At the transition-state theory on PBEsol level, one adsorbed Cu atom at a B-type step (triangular microfacet) of Cu(111) with an alternating Cu–W step edge (remark: the same calculation in r2SCAN+rVV10 missed its lab check on barriers; the added element's arrangement is assumed) shows a jump rate per path over the step edge to the lower terrace at 25 °C of 7.5e+08 s⁻¹, a jump rate per path over the step edge to the lower terrace at 100 °C of 3.8e+09 s⁻¹, a jump rate per path over the step edge to the lower terrace at 250 °C of 2.4e+10 s⁻¹ and a jump rate per path over the step edge to the lower terrace at 400 °C of 6.7e+10 s⁻¹.